Calculated properties

When Se<sub>51</sub>As<sub>31</sub>Ga<sub>18</sub> glass is calculated with r²SCAN+rVV10 (remark: a learned potential made the glass), the density is 4.642 g/cm³, the Young's modulus is 25.0 GPa, the mean coordination is 2.85, the mean bond length is 2.439 Å and the formation energy is -0.263 eV/atom.
We ran r²SCAN with HSE06's shift on amorphous In94Mg6 oxide (remark: a learned potential made the glass) and found that its refractive index at 633 nm is 2.129.
When Te<sub>51.7</sub>Ge<sub>32</sub>S<sub>16.3</sub> glass is calculated with a learned potential, the density is 4.774 g/cm³, the number density is 30.45 atoms/nm³ and the mean coordination is 2.713.
We ran r²SCAN with HSE06's shift on Bi<sub>2</sub>O<sub>3</sub>-Ga<sub>2</sub>O<sub>3</sub>-HfO<sub>2</sub>-TiO<sub>2</sub> glass (29.3 mol% HfO<sub>2</sub>, 15.4 mol% Ga<sub>2</sub>O<sub>3</sub> and 8.1 mol% TiO<sub>2</sub>, balance Bi<sub>2</sub>O<sub>3</sub>) (remark: a learned potential made the glass) and found that its calculated Tauc gap is 3.56 eV and its refractive index at 633 nm is 2.272.
When Al<sub>2</sub>O<sub>3</sub>-HfO<sub>2</sub>-ZrO<sub>2</sub>-SiO<sub>2</sub> glass (25.8 mol% ZrO<sub>2</sub>, 22.7 mol% Al<sub>2</sub>O<sub>3</sub> and 19.6 mol% SiO<sub>2</sub>, balance HfO<sub>2</sub>) is calculated with r²SCAN+rVV10 (remark: a learned potential made the glass), the density is 5.416 g/cm³, the Young's modulus is 136 GPa, the mean coordination of the cations is 5.33, the mean bond length is 1.960 Å and the formation energy is -3.39 eV/atom.
When HfO<sub>2</sub>-Ta<sub>2</sub>O<sub>5</sub>-Al<sub>2</sub>O<sub>3</sub>-Sc<sub>2</sub>O<sub>3</sub> glass (22.3 mol% Ta<sub>2</sub>O<sub>5</sub>, 19.2 mol% Al<sub>2</sub>O<sub>3</sub> and 12.3 mol% Sc<sub>2</sub>O<sub>3</sub>, balance HfO<sub>2</sub>) is calculated with r²SCAN with HSE06's shift (remark: a learned potential made the glass), the calculated Tauc gap is 4.97 eV and the refractive index at 633 nm is 2.022.
When TiO<sub>2</sub>-Al<sub>2</sub>O<sub>3</sub>-HfO<sub>2</sub> glass (32.9 mol% HfO<sub>2</sub> and 22 mol% Al<sub>2</sub>O<sub>3</sub>, balance TiO<sub>2</sub>) is calculated with r²SCAN with HSE06's shift (remark: a learned potential made the glass), the calculated Tauc gap is 4.18 eV and the refractive index at 633 nm is 2.090.
When Te<sub>44.1</sub>Sb<sub>24</sub>Ga<sub>12</sub>Ge<sub>11.5</sub>Se<sub>8.4</sub> glass is calculated with HSE06 (remark: a learned potential made the glass), the calculated gap without tail states is 1.38 eV.
We ran r²SCAN+rVV10 on Al<sub>2</sub>O<sub>3</sub>-HfO<sub>2</sub>-ZrO<sub>2</sub> glass (34.3 mol% HfO<sub>2</sub> and 16.4 mol% ZrO<sub>2</sub>, balance Al<sub>2</sub>O<sub>3</sub>) (remark: a learned potential made the glass) and found that its density is 5.124 g/cm³, its Young's modulus is 146 GPa, its mean coordination of the cations is 5.16, its mean bond length is 1.934 Å and its formation energy is -3.39 eV/atom.
When glassy Zr<sub>74</sub>Ir<sub>26</sub> is calculated with r2SCAN (remark: a learned potential made the glass), the density is 9.332 g/cm³, the mean coordination is 12.4, the mean bond length is 3.104 Å and the formation energy is -0.483 eV/atom.
When amorphous Ge27As19Te54 is calculated with r²SCAN with HSE06's shift (remark: a learned potential made the glass; this method failed a lab check: Tauc gap, between like materials), the calculated Tauc gap is 0.596 eV.
We ran r2SCAN on Te<sub>53</sub>Se<sub>33</sub>Si<sub>14</sub> glass (remark: a learned potential made the glass) and found that its static dielectric constant is 15.5.
We ran r²SCAN+rVV10 on Te<sub>57</sub>Sb<sub>32</sub>As<sub>11</sub> glass (remark: a learned potential made the glass) and found that its density is 5.787 g/cm³, its Young's modulus is 22.0 GPa, its mean coordination is 2.66, its mean bond length is 2.849 Å and its formation energy is 0.0316 eV/atom.
We ran r2SCAN on glassy Ti<sub>69</sub>Zr<sub>31</sub> (remark: a learned potential made the glass) and found that its density is 5.303 g/cm³, its mean coordination is 12.0, its mean bond length is 2.989 Å and its formation energy is 0.135 eV/atom.
We ran r2SCAN on glassy Co<sub>66</sub>B<sub>28</sub>W<sub>6</sub> (remark: a learned potential made the glass) and found that its density is 9.214 g/cm³, its mean coordination is 12.0, its mean bond length is 2.383 Å and its formation energy is 0.0133 eV/atom.
We ran r²SCAN+rVV10 on Si<sub>0.61</sub>H<sub>0.22</sub>N<sub>0.17</sub> glass (mass density 2.310 g cm⁻³) (remark: a learned potential made the glass) and found that its Young's modulus is 104 GPa, its mean coordination is 3.77, its mean bond length is 2.125 Å, its formation energy is -0.125 eV/atom and its pressure is 2.3 GPa.
When amorphous Hf60La30Si10 oxide is calculated with r²SCAN+rVV10 (remark: a learned potential made the glass), the density is 7.747 g/cm³, the Young's modulus is 115 GPa, the mean coordination of the cations is 6.33, the mean bond length is 2.205 Å and the formation energy is -3.70 eV/atom.
When glassy Co<sub>64</sub>Ta<sub>20</sub>Hf<sub>16</sub> is calculated with r2SCAN (remark: a learned potential made the glass), the density is 12.42 g/cm³, the mean coordination is 12.3, the mean bond length is 2.692 Å and the formation energy is -0.0418 eV/atom.
When Se<sub>50</sub>S<sub>32</sub>Ag<sub>18</sub> glass is calculated with r²SCAN with HSE06's shift (remark: a learned potential made the glass; this method failed a lab check: Tauc gap, between like materials), the calculated Tauc gap is 0.883 eV.
We ran r2SCAN on glassy Fe<sub>73</sub>Co<sub>15</sub>P<sub>12</sub> (remark: a learned potential made the glass) and found that its density is 7.473 g/cm³, its mean coordination is 12.5, its mean bond length is 2.566 Å and its formation energy is -0.0397 eV/atom.
When Si<sub>0.66</sub>Zr<sub>0.19</sub>La<sub>0.15</sub>O<sub>1.5</sub>N<sub>0.29</sub> glass is calculated with r²SCAN+rVV10 (remark: a learned potential made the glass), the density is 3.732 g/cm³, the Young's modulus is 88.8 GPa, the mean coordination of the cations is 4.73, the mean bond length is 1.945 Å and the formation energy is -2.86 eV/atom.
We ran r2SCAN on glassy Ni<sub>0.7</sub>Si<sub>0.3</sub> (remark: a learned potential made the glass) and found that its density is 7.545 g/cm³, its mean coordination is 11.9, its mean bond length is 2.468 Å and its formation energy is -0.382 eV/atom.
When amorphous Al77Si23 oxynitride with 20% N is calculated with r2SCAN (remark: a learned potential made the glass), the static dielectric constant is 8.27.
We ran r2SCAN on Zr<sub>0.84</sub>Sc<sub>0.16</sub>O<sub>0.82</sub>N<sub>0.73</sub> glass (remark: a learned potential made the glass) and found that its static dielectric constant is 27.4.
We ran r²SCAN with HSE06's shift on B<sub>0.64</sub>H<sub>0.15</sub>Si<sub>0.14</sub>C<sub>0.07</sub> glass (mass density 2.298 g cm⁻³) (remark: a learned potential made the glass; this method failed a lab check: refractive index) and found that its refractive index at 633 nm is 3.464.
When amorphous Ge33Se34S33 is calculated with r²SCAN with HSE06's shift (remark: a learned potential made the glass; this method failed a lab check: Tauc gap, between like materials), the calculated Tauc gap is 1.81 eV.
When Al<sub>2</sub>O<sub>3</sub>-MgO glass (40.8 mol% Al<sub>2</sub>O<sub>3</sub>, balance MgO) is calculated with r²SCAN+rVV10 (remark: a learned potential made the glass), the density is 3.076 g/cm³, the Young's modulus is 140 GPa, the mean coordination of the cations is 4.64, the mean bond length is 1.903 Å and the formation energy is -3.11 eV/atom.
We ran r²SCAN+rVV10 on Ge<sub>48</sub>Te<sub>27</sub>Se<sub>14</sub>As<sub>11</sub> glass (remark: a learned potential made the glass) and found that its density is 5.281 g/cm³, its Young's modulus is 34.1 GPa, its mean coordination is 3.09, its mean bond length is 2.587 Å and its formation energy is 0.0278 eV/atom.
When Si<sub>0.5</sub>Zr<sub>0.5</sub>O<sub>2</sub> glass is calculated with r²SCAN+rVV10 (remark: a learned potential made the glass), the density is 3.723 g/cm³, the Young's modulus is 90.6 GPa, the mean coordination of the cations is 5.01, the mean bond length is 1.915 Å and the formation energy is -3.27 eV/atom.
We ran r²SCAN+rVV10 on amorphous In58Ga42 oxide (remark: a learned potential made the glass) and found that its density is 6.256 g/cm³, its Young's modulus is 113 GPa, its mean coordination of the cations is 5.17, its mean bond length is 2.056 Å and its formation energy is -1.88 eV/atom.
We ran r2SCAN on amorphous Sn56Si23In21 oxide (remark: a learned potential made the glass) and found that its static dielectric constant is 12.6.
We ran r²SCAN with HSE06's shift on La<sub>2</sub>O<sub>3</sub>-doped Nb<sub>2</sub>O<sub>5</sub> glass (5 mol% La<sub>2</sub>O<sub>3</sub>) (remark: a learned potential made the glass) and found that its calculated Tauc gap is 4.14 eV.